Task: estimate the r²SCAN+D3(BJ) result for InGa$_2$PAs$_2$ (P3m1) ([1$\bar{1}$00] axis strained uniaxially by -3.6%).
Answer: volume 23.0 Å^3/atom

Task: estimate the PBE+U result for magnesium yttrium vanadium oxide (MgYV₂O₆) (P2₁).
Answer: volume 10.9 Å^3/atom